DFT results

scalar-relativistic r2SCAN gives a two-atom system of uncharged Cr and Hf in free space (lowest-energy electronic solution found, vs. two non-interacting atoms) (remark: not checked against measurements) an interaction energy at a separation of 0.3 Å of 9576.4 eV, an interaction energy at a separation of 0.35 Å of 6366.2 eV, an interaction energy at a separation of 0.4 Å of 4318.1 eV, an interaction energy at a separation of 0.45 Å of 2993.5 eV, an interaction energy at a separation of 0.5 Å of 2130.2 eV and an interaction energy at a separation of 0.6 Å of 1147.2 eV.

scalar-relativistic Hartree-Fock gives a two-atom system of uncharged Al and Ge in free space (lowest-energy electronic solution found, vs. two non-interacting atoms) (remark: not checked against measurements) an interaction energy at a separation of 1.8 Å of 2.596 eV, an interaction energy at a separation of 2 Å of 0.032 eV and an interaction energy at a separation of 2.2 Å of -1.113 eV.

scalar-relativistic Hartree-Fock predicts that a two-atom system of uncharged Li and Sc in free space (lowest-energy electronic solution found, vs. two non-interacting atoms) (remark: not checked against measurements) has an interaction energy at a separation of 1.3 Å of 7.702 eV, an interaction energy at a separation of 1.4 Å of 5.708 eV, an interaction energy at a separation of 1.5 Å of 4.392 eV, an interaction energy at a separation of 1.6 Å of 3.481 eV, an interaction energy at a separation of 1.8 Å of 2.293 eV and an interaction energy at a separation of 2 Å of 1.517 eV.

scalar-relativistic CCSD(T) gives an isolated pair of neutral O and Ge atoms (lowest electronic state found, relative to the separate atoms) (remark: not checked against measurements) an interaction energy at a separation of 0.45 Å of 700.6 eV, an interaction energy at a separation of 0.5 Å of 509.2 eV, an interaction energy at a separation of 0.6 Å of 285.7 eV, an interaction energy at a separation of 0.7 Å of 170.1 eV, an interaction energy at a separation of 0.8 Å of 103.2 eV and an interaction energy at a separation of 0.9 Å of 59.08 eV.